First-principles data

Compound	Space group	Theory	Result
NbNiV4	F-43m	GGA-PBEsol	Poisson's ratio (Hill) 0.358; isotropic aggregate VP 6.013 km s⁻¹; speed of sound (shear waves, polycrystal) 2.830 km s⁻¹; θD^el 396.7 K
Mo2Sn2Te10V	P-3m1	rVV10	cell volume per atom 28.9 Å³ per atom